Calculated properties

| Compound | System | Functional | Remark | ΔE$_{seg}$ of the lowest-energy segregation site vs. the most stable bulk Cu site (negative = favourable) [eV] |
|---|---|---|---|---|
| Ni at the Σ9 (221)[1-10] symmetric tilt grain boundary in fcc Cu | 1.3 solute atoms per nm² | DFT-PBEsol | the same calculation in r2SCAN missed its lab check; the solute's site lies off the boundary plane | 0.00 |